Computed values

Mo<sub>2</sub>N (001) deposited on Cu (111), coincidence cell 2
functional: r2SCAN+rVV10
work of separation: 2.96 J/m²
shortest distance across: 2.30 Å
contact potential: -1.39 eV